| formula | space group | case | method | remark | result |
|---|---|---|---|---|---|
| kingstonite (Rh₃S₄) | C2/m | geometry optimized at the r²SCAN level, axis convention c < a < b | HSE06 + Boltzmann transport with a constant mean free path | not checked against measurements | orbital contribution to the transverse MR ratio (3-axis avg., B·λ = 100 T·nm) 0.53 %; orbital contribution to the transverse MR ratio (3-axis avg., B·λ = 1000 T·nm) 23 %; orbital LMR at B × MFP = 100 T nm (mean of three axes) 0.33 %; orbital LMR at B × MFP = 1000 T nm (mean of three axes) 16 % |
| a-TiO₂ with a surface OH coverage of 4.1 per nm² | - | full inhibitor layer of pyridine (bound by pyridine + H* → C5H6N*), lateral cell area 1.46 nm², 1.4 molecules per square nanometre | rev-vdW-DF2//r2SCAN+rVV10 | r2SCAN+rVV10 missed its lab check on layers' densities and losses; one more molecule would fit; one patch of a glass that a learned potential made | mean ΔE_rxn per molecule -1.18 eV; ΔE_r of re-attaching the weakest-held molecule -0.97 eV |
| reaction Ni(iPr-amd)2* → Ni(CH3CH(CH3)NC(CH2)NCH(CH3)CH3)(iPr-amd)* + H* on Ni/Si-terminated NiSi(111) precovered with 2.6 H per nm² | - | 1.54 nm² cell, iPr-amd: N,N'-diisopropylacetamidinate | harmonic transition-state theory on RPBE//rev-vdW-DF2 | the layer rearranges into a higher form than its reference, and a lower one may exist; may be too fast, as any rise to the separated fragments isn't counted | log10 γ (reaction probability per gas-phase collision with the surface, no blocking by the layer, 300 °C) -24.5 |
| reaction H₂O + Zr(OH)₃(OZr(OH)₃) → 2 Zr(OH)₄ in aqueous solution | - | undissociated solutes at 1 mol L⁻¹ in pure water, no explicit solvent molecules | ωB97M-V/C-PCM//B3LYP-D4 | checked against only a few measurements | ΔG at 25 °C -0.5 kJ/mol |
| amorphous In-Ga-Zn oxide (In:Ga:Zn = 2:3:1) | - | O atom (bonded to 2 Ga and 1 Zn at 1.83 to 2.00 Å), defect-free, quenched sample 1 | r2SCAN with semicore states | such values missed their lab check; a learned potential made the glass | C_Q(¹⁷O) 4.23 MHz |
| amorphous InGaZnO_x (In/Ga/Zn molar ratio 1/1/2) | - | In atom (bonded to 5 O; 2.95 Å from the defect) at interstitial H (charge -1; as H on metal; nearest metals Ga at 1.6 Å, Zn at 1.9 Å, Zn at 2.3 Å, In at 3.0 Å and Zn at 3.2 Å) | DFT-r2SCAN | such values missed their lab check, which had only other elements; a learned potential made the glass; usually not the lowest form at this charge; includes a lasting rearrangement of the glass | nuclear quadrupole interaction constant C_Q(¹¹⁵In) -128 MHz; η_Q 0.77 |
| germanium (space group Fd-3m) substitutionally doped with gallium to 6.8×10²⁰ atoms/cm³ (1.56 atomic percent) | - | periodic array of neutral dopants, at the undoped r2SCAN lattice, conduction band edge taken at L | DFT-r2SCAN | the same calculation in HSE06 missed its lab check | SOC-induced change in optical effective mass (undoped host, rigid bands, same hole concentration) 14 % |
| polar orthorhombic (Pca2_1) ZrO₂, Ge on 3.12% of cation sites, uncompensated O vacancies on 1.56% of O sites | - | fully relaxed, one Zr₃₁GeO₆₃ SQS, uniform shift-across (SA) switching path through Pbcm, O passing through the cation planes | DFT (LDA) | not checked against measurements | ferroelectric switching barrier 125.3 meV per formula unit; relative energy of the reversed state (initial state = 0, dopants not redistributed) -0.1 meV per formula unit; ½ΔP on switching, c-axis component 67.5 μC/cm2 |
| low-density a-InGaZnO₄ model with ρ = 4.75 g·cm⁻³ | - | H atom (of a hydroxyl; nearest O at 0.989 and 1.72 Å; its O has Zn at 1.90 Å (which has 4 O), In at 2.15 Å (5 O)) at interstitial H (charge -1; as a hydroxyl; nearest metals Zn at 2.6 Å, In at 2.8 Å, In at 2.8 Å, Zn at 2.9 Å and Zn at 3.1 Å) | LAK on r2SCAN geometries | such values missed their lab check, which had only other elements; a learned potential made the glass; it may ionize in a larger cell; metals trap two of the electrons, and in HSE06 such forms are almost never as stable as charge +1 | nuclear quadrupole coupling constant C_Q of ²H 0.216 MHz; η_Q 0.09 |
| MoO2(HCl)(NH) adsorbed on Mo/N-terminated β-Mo2N(001) | - | - | rev-vdW-DF2 | some starts fell apart, so it may be short-lived | d(N–H) in the adsorbate 1.02 Å; d_max(Mo-O) within the adsorbate 1.87 Å |
| the gas-phase reaction Ti(OMe)4(OMe2) → Ti(OMe)4 + Me2O | - | - | ωB97M-V//PBE0-D3(BJ) | not checked against measurements | BDE_298 38.7 kJ/mol; reaction free energy at 298 K and 1 bar -13 kJ/mol; reaction free energy at 500 K and 1 bar -46 kJ/mol; reaction free energy at 700 K and 1 bar -78 kJ/mol |
| the gas-phase dissociative electron attachment e⁻ + SbOBr2 → SbBr2 + O⁻ | - | - | CCSD(T)//ωB97X-D3(BJ) | not checked against measurements | reaction threshold energy from thermochemistry at 0 K 1.52 eV |
| bare C54-TiSi2(001) | - | reaction MoO2Cl2 → MoO2Cl* + Cl* at a full inhibitor layer of ethanol (bound by EtOH → C2H5O* + H*; 5.1 per nm²), less one molecule per cell,, 1.57 nm² cell | r2SCAN+rVV10 | not checked against measurements; an unconfirmed saddle; other bonds change too; the inhibitors move aside, over an unknown barrier; the slab has a lower form | transition-state level, with the zero of energy at the separated reactants -1.25 eV; E_a from the adsorbed state 0.68 eV |
| a-Si₃N₄ slab terminated by NH₂ (4.3 nm⁻²) and NH (4.3 nm⁻²) | - | reaction N-[C3H7Cl2Si]* + Ru(EtCp)2 → N-Ru(EtCp)* + [C3H7Cl2Si]EtCp (Ru(EtCp)2 = bis(ethylcyclopentadienyl)ruthenium) at a full inhibitor layer of trichloro(propyl)silane (bound by Si(nPr)Cl3 + H* → SiC3H7Cl2* + HCl; 2.6 per nm²), less one molecule per cell,, surface cell area 1.16 nm², p = 10 Pa | transition-state theory on HSE06-D3(BJ)//r2SCAN+rVV10 | not checked against measurements; a spectator ligand has slipped on or left its metal; from a constrained structure, not a true saddle; its edge-sharing tetrahedra may be unusually reactive; one patch of a glass that a learned potential made; the separated products may be too high; the slab has a lower form; with estimated vibrations | base-10 logarithm of the per-site net rate in s⁻¹ at 150 °C, assuming no competing reactions -39.5; base-10 logarithm of the per-site net rate in s⁻¹ at 250 °C, assuming no competing reactions -32.2; base-10 logarithm of the per-site net rate in s⁻¹ at 350 °C, assuming no competing reactions -27.3 |
| a-SiO₂ with a surface OH coverage of 4.1 per nm² | - | reaction O-[C3H9Si]* + Ru(EtCp)(dmpd) → O-Ru(EtCp)* + [C3H9Si]dmpd (Ru(EtCp)(dmpd) = (2,4-dimethylpentadienyl)(ethylcyclopentadienyl)ruthenium) at a full inhibitor layer of (dimethylamino)trimethylsilane (bound by SiMe3(NMe2) + H* → SiC3H9* + C2H7N; 2.8 per nm²), simulation cell cross-section 1.45 nm² | optB88-vdW//r2SCAN+rVV10 | not checked against measurements; from a constrained structure, not a true saddle; one patch of a glass that a learned potential made; the slab has a lower form | transition-state level, with the zero of energy at the separated reactants 3.17 eV; E_a from the adsorbed state 3.95 eV |
| amorphous Al2O3 with 7.2 F per nm² | - | reaction SiMe3(NMe2) → SiMe3* + NMe2* (SiMe3(NMe2) = (dimethylamino)trimethylsilane), 1.11 nm² cell | optB88-vdW//r2SCAN+rVV10 | r2SCAN+rVV10 missed its lab check on barriers; one patch of a glass that a learned potential made; the slab has a lower form | E_a from the adsorbed state 2.17 eV; transition-state level, with the zero of energy at the separated reactants 0.14 eV |
| decomposition of surface-bound MoOF₃ to surface-bound MoF₃ and oxygen adatom on Mo(321) | - | - | rev-vdW-DF2 | this method puts whole depositions too far uphill | reaction energy at infinite separation of the adsorbed species -0.24 eV |
| surface reaction CH₃OH* → CH₃O* + H* on the Ni-terminated δ-Ni₂Si(100) surface (axes b < a < c) | - | - | rev-vdW-DF2 | not checked against measurements | reaction energy at infinite separation of the adsorbed species -0.28 eV |
| CoSi₂(111) without adsorbates, its outer trilayer consisting of one Co plane between two Si planes | - | Cl atom (in Cl2W; bonded to W) of reacted WCl5 (split into Cl2W (on Co and Si), 2 × Cl (on Si) and Cl (on Co and Si)), surface coverage 0.91 nm⁻² | r2SCAN on r2SCAN+rVV10 geometries | other products may be lower | atoms-in-molecules (AIM) charge on Cl in the ground state -0.51 e; q_Bader(Cl) with the core hole (hole charge included) 0.03 e; Bader electrons gained by the adsorbate upon core-hole creation (overestimates the charge transfer) 0.85 |
| gaseous SiHBr2I⁻ | - | doublet, anion of: dibromoiodosilane | ωB97X-D3(BJ) | - | R_Si–H 1.487 Å; minimum Si–Br distance between central atom and ligand 2.285 Å; largest Si–Br separation between centre and ligand 2.404 Å; R_Si–I 2.692 Å; Br–Si–Br angle 101 degrees; minimum bond angle θ(Br–Si–H) 96 degrees |
| the aqueous cleavage of the Si-N bond of Si(NH2)2F-NHSiH3 (a cluster model of silicon nitride) by H2O2 (keeping its O-O bond) | - | 3 further explicit waters, etchant at 1 mol/L, associative path | ωB97M-V/SMD//B3LYP-D4 | this method missed its lab check; the change with temperature is unreliable; probably overstates the barrier, as another protonated group would leave first; ωB97M-V's Si-N barriers are far below those from measured etch rates | ΔG‡ at 80 °C (maximum rise in G from the reactants or any prior minimum) 64.2 kJ/mol; common logarithm of the transition-state theory (TST) rate per bond per second in 1 molar etchant at 80 °C 3.4 |
| Si-N bond-breaking reaction in wet etching of silicon nitride by aqueous F⁻ (cluster model Si(NHSiH₃)₂(NH₂)-NH₂) | - | explicit solvation by 3 further H2O, 1 mol dm⁻³ etchant, by an associative mechanism | PBE0-D3(BJ)/SMD//B3LYP-D4 | this method missed its lab check; in ωB97M-V/SMD it lies below a neighboring minimum, so is no barrier from that side | TS2 free energy referenced to the free reactants (H-transfer step, T = 25 °C) 40.1 kJ/mol |
| perovskite SrTiO3 with 1 La for Sr and 1 Al for Ti in 4 formula units | - | lowest arrangement found, (001) film clamped to the lattice of SrRuO3, space group P1 | r2SCAN+rVV10 | not checked against measurements; for one orientation of the dopants | VBM O fraction 0.97; fraction of Ti character at the bottom of the conduction band 0.95 |
| the aqueous cleavage of the Si-O bond of Si(OH)2-O in the ring Si(OH)2O(SiH2O)4 (a cluster model of SiO2) by water (helped by H3PO4) | - | 3 further explicit waters, etchant at 1 mol/L, associative path | PBE0-D3(BJ)/SMD//B3LYP-D4 | this method missed its lab check | ΔG_RC relative to isolated reactants (T = 25 °C) 6.0 kJ/mol; G(TS1) − G(separated reactants) for Si–O formation at 25 °C 60.9 kJ/mol; ΔG of the first intermediate (adduct) vs. separated reactants at 25 °C 49.2 kJ/mol; Gibbs energy ΔG of the 2nd intermediate (addition complex) relative to the infinitely separated reactants at 25 °C 84.6 kJ/mol; ΔG(TS3, Si–O cleavage + H transfer) vs. separated reactants at 25 °C 86.9 kJ/mol; ΔG of the product complex vs. separated reactants (25 °C) 25.3 kJ/mol |
| gaseous MoCl(CO)5 | - | name: pentacarbonylchloromolybdenum | binary-encounter-Bethe (BEB) theory on Hartree-Fock orbitals with an ωB97M-V threshold | not checked against measurements; Hartree-Fock's electronic state may differ from DFT's | electron-impact ionization rate constant (Maxwellian EEDF, T_e = 2 eV) 5.4e-16 m³/s; electron-impact ionization rate constant (Maxwellian EEDF, T_e = 3 eV) 3.8e-15 m³/s; electron-impact ionization rate constant (Maxwellian EEDF, T_e = 5 eV) 2.3e-14 m³/s; electron-impact ionization rate constant (Maxwellian EEDF, T_e = 10 eV) 1.2e-13 m³/s |
| Si-N bond breaking by H2O (aqueous, Si3N4 cluster model Si(NH₂)₂F-NHSiH₃) | - | model with 6 extra explicit waters, reacting associatively in pure water | r2SCAN-D4/SMD//B3LYP-D4 | this method missed its lab check; ωB97M-V's Si-N barriers are far below those from measured etch rates | ΔG‡ at 25 °C (maximum rise in G from the reactants or any prior minimum) 45.0 kJ/mol; log10(k_Eyring/s⁻¹) per bond at 25 °C in pure water 4.9 |
| dissociation step *CH₂CCH → *CH₂C + *CH on the (111) facet of Cu | - | - | rev-vdW-DF2 | this method missed its lab check | activation energy (E_a) relative to the adsorbed reactant state 1.62 eV |
| Y–Gd co-doped polar o-phase HfO₂ (Pca2_1) with Y on 3.12% and Gd on 3.12% of cation sites, compensated by vacancies on 1.56% of O sites | - | fully relaxed (zero stress), one Hf₃₀YGdO₆₃ SQS realization, single ferroelectric domain, Voigt axes 1 ∥ long lattice vector and 3 ∥ P counted from fluorite | DFT-r2SCAN | not checked against measurements | elastic stiffness C11 364 GPa; elastic stiffness C22 393 GPa; elastic stiffness C33 391 GPa; elastic stiffness C23 127 GPa; elastic stiffness C13 109 GPa; elastic stiffness C12 141 GPa |
| gaseous AsHBr | - | name: bromohydridoarsenic | ωB97M-V without VV10//ωB97X-D3(BJ) | not checked against measurements | average static electronic dipole polarizability 8.19 Å^3 |
| exit-channel complex of the gas-phase InF₃ + SiH₃ → InF₂ + SiH₃F abstraction | - | total electron spin 1/2 | ωB97X-D3(BJ) | - | In–F distance (bond broken in the reaction) 2.39 Å; Mayer bond order (MBO) of the In–F bond cleaved during the reaction 0.15; Si–F distance (bond formed in the reaction) 1.66 Å; Mayer bond index of the Si-F bond that the reaction creates 0.86 |
| a-HfO₂ with a surface OH coverage of 6.7 per nm² | - | reaction OH* + ethanedithiol → C2H5S2* + H2O (ethanedithiol = 1,2-ethanedithiol), simulation cell cross-section 1.19 nm² | r2SCAN+rVV10 | one patch of a glass that a learned potential made | d_TS(H–O) of the bond formed in the reaction 1.26 Å; d_TS(Hf–S) of the bond formed in the reaction 2.77 Å; d_TS(S–H) of the bond cleaved in the reaction 1.60 Å; lower bound for the imaginary normal-mode frequency of the first-order saddle point 522 cm-1; ΔE_ZPE of the transition state with respect to the isolated reactants -0.02 eV |
| ZrO₂ | P4₂/nmc | vanadium incorporated on the zirconium sublattice | r2SCAN with HSE06 band edges | less sure for a partly filled d or f shell; a charge may not be stable; the host's gap may be too narrow; this method missed its lab check | (+/0) thermodynamic transition level above the valence band edge 3.00 eV; (+/0) thermodynamic transition level below the conduction band edge 2.71 eV; (0/-) thermodynamic transition level above the valence band edge 3.12 eV; (0/-) thermodynamic transition level below the conduction band edge 2.58 eV |